First-principles data

crystal, space group, functional, volume per atom [Å3/atom]
Bi3Sn2Ti9K, C2/m, r2SCAN+rVV10, 22